Computed values

We ran PBEsol on r2SCAN geometries on an added Ir atom in a-Na2Si2O5 (net charge +3, Fermi energy at midgap, cell average over ground-state sites) (remark: not checked against measurements; a learned potential made the glass) and found that its insertion energy relative to bulk Ir is 5.31 eV and its E_sol (ref. free Ir atom) is -3.07 eV. When Cu_N in tantalum nitride (TaN) [P-62m, #189] (element-rich limits at μi = μi(pure element) or where a vacancy formation energy reaches zero, other compounds neglected) is calculated with r2SCAN (remark: not checked against measurements; may not be converged with the cell's size), the dissolution energy of Cu from bulk Cu (Ta-rich) is 4.77 eV and the dissolution energy of Cu from bulk Cu (N-rich) is 7.47 eV. When Ti on Ir's site in IrSi [Pnma] (rich limits set by the pure elements or spontaneous vacancies, ignoring other compounds) is calculated with r2SCAN (remark: not checked against measurements), the dissolution energy of Ti from bulk Ti (Ir-rich) is -0.02 eV and the dissolution energy of Ti from bulk Ti (Si-rich) is -1.48 eV. When Pd_Mo in molybdenum mononitride (MoN) [Pnma, #62] is calculated with r2SCAN (remark: not checked against measurements; the perfect host can distort, which makes this less sure), the dissolution energy of Pd with elemental bulk Pd and Mo as reference states is 2.99 eV. We ran r2SCAN+rVV10 on rescaled r2SCAN geometries on O_i in vanadium aluminum carbide (V2AlC) [P63/mmc, #194] (most stable position, O coordination: 3 Al + 2 V, O source: O2(g)) (remark: not checked against measurements) and found that its dissolution energy neglecting zero-point vibrations is -3.45 eV and its E_sol incl. r2SCAN ZPE is -3.41 eV. We ran PBEsol on rescaled r2SCAN geometries on B_i in Ru-Al compound Ru2Al3 [I4/mmm, #139] (most stable position, B coordination: 2 Al + 4 Ru, B precursor: B2H6, by-product: H2) (remark: not checked against measurements) and found that its dissolution energy neglecting zero-point vibrations is 0.97 eV and its E_sol incl. r2SCAN ZPE is 0.66 eV. When Si-site vanadium in zirconium disilicide (ZrSi2) [Cmcm, #63] (lowest-energy inequivalent site) is calculated with r2SCAN (remark: not checked against measurements), the dissolution energy of V with elemental bulk V and Si as reference states is 1.04 eV. We ran RPBE on rescaled r2SCAN geometries on B_i in niobium disilicide (NbSi2) [P6222, #180] (energetically preferred site, surrounded by 4 Si and 4 Nb, B chemical potential from rhombohedral α-B) (remark: not checked against measurements) and found that its dissolution energy neglecting zero-point vibrations is 1.00 eV.